Simulation summary

| Formula | Symmetry | Case | Method | Remark | Result |
|---|---|---|---|---|---|
| hafnium sulfide (Hf2S) | P6_3/mmc | biaxial ε_∥ = -0.75%, (0001) plane | DFT (r2SCAN) | - | energy difference ΔE with respect to the unstrained lattice 1.808 meV per atom; mean biaxial stress (tension positive) -1.847 GPa |
| zincblende ZnS | F-43m | uniaxial [001] strain of +1% | r2SCAN+D4 | - | energy difference ΔE with respect to the unstrained lattice 0.362 meV per atom; longitudinal stress in uniaxial tension (+) or compression (−) 0.607 GPa |
| ordered Mg0.5Zn0.5S0.75Se0.25 | Pm | uniaxial [010] strain of -1.6% | PBEsol+D3(BJ) | - | energy difference ΔE with respect to the unstrained lattice 1.135 meV per atom; longitudinal stress in uniaxial tension (+) or compression (−) -1.074 GPa |
| platinum sulfide (PtS2) | P6_3mc | (0001) in-plane biaxial strain of +1.6%, no out-of-plane cell relaxation | DFT-LDA | - | energy difference ΔE with respect to the unstrained lattice 7.159 meV per atom; mean biaxial stress (tension positive) 3.974 GPa |
| Mg2AgGaTe4 | I-42m | +4.5% uniaxial strain along [001] | DFT-LDA | - | energy difference ΔE with respect to the unstrained lattice 5.486 meV per atom; longitudinal stress in uniaxial tension (+) or compression (−) 1.366 GPa |
| TiP-type ZrAs | P63/mmc | +5.4% shear strain between [11-20] and [0001] | MACE-MPA-0 (machine-learned potential) | - | energy difference ΔE with respect to the unstrained lattice 21.71 meV per atom; stress in shear 6.276 GPa |
| CaMg2P2 | P-3m1 | -1.2% uniaxial strain along [0001] | PBEsol+D3(BJ) | - | energy difference ΔE with respect to the unstrained lattice 0.860 meV per atom; longitudinal stress in uniaxial tension (+) or compression (−) -1.110 GPa |
| calcium aluminum oxide (CaAl2O4) | P2_1/m | uniaxial [100] strain of +1.2% | DFT (r2SCAN) | - | energy difference ΔE with respect to the unstrained lattice 1.835 meV per atom; longitudinal stress in uniaxial tension (+) or compression (−) 4.713 GPa |
| rocksalt PbSe | - | biaxial ε_∥ = +2.4%, (110) plane | vdW-DF2 | - | energy difference ΔE with respect to the unstrained lattice 8.602 meV per atom; mean biaxial stress (tension positive) 1.700 GPa |
| Sn2O3 | R-3 | -1.2% biaxial strain in the (0001) plane | DFT-LDA | doubtful: it relaxed to a cell whose proportions differ from the given one's by over 8% | energy difference ΔE with respect to the unstrained lattice 2.565 meV per atom; mean biaxial stress (tension positive) -2.144 GPa |
| platinum sulfide (PtS) | P4_2/mmc | uniaxial [100] strain of +2%, laterally clamped | DFT (r2SCAN) | - | energy difference ΔE with respect to the unstrained lattice 4.867 meV per atom; longitudinal stress in uniaxial tension (+) or compression (−) 4.114 GPa |
| WSSe | P-3m1 | -0.8% biaxial strain in the (0001) plane | PET-OMat-S+D3(BJ) (machine-learned potential) | - | energy difference ΔE with respect to the unstrained lattice 1.885 meV per atom; mean biaxial stress (tension positive) -2.035 GPa |
| ordered Mg0.25Cd0.75S0.75Se0.25 | P3m1 | biaxial ε_∥ = -1.2%, (0001) plane | DFT (r2SCAN) | - | energy difference ΔE with respect to the unstrained lattice 2.107 meV per atom; mean biaxial stress (tension positive) -1.112 GPa |
| intermetallic Nb2V3Fe | R-3m | biaxial ε_∥ = -1.5%, (0001) plane | SevenNet-l3i5 (machine-learned potential) | - | energy difference ΔE with respect to the unstrained lattice 4.410 meV per atom; mean biaxial stress (tension positive) -3.224 GPa |
| SrCa2F6 | P-31m | +1.6% biaxial strain in the (0001) plane, other dimensions held | WC | - | energy difference ΔE with respect to the unstrained lattice 3.825 meV per atom; mean biaxial stress (tension positive) 2.262 GPa |
| Ag2In2Se3S | Pm | -1% uniaxial strain along [010] | hybrid DFT (HSE06) | - | energy difference ΔE with respect to the unstrained lattice 0.374 meV per atom; longitudinal stress in uniaxial tension (+) or compression (−) -0.423 GPa |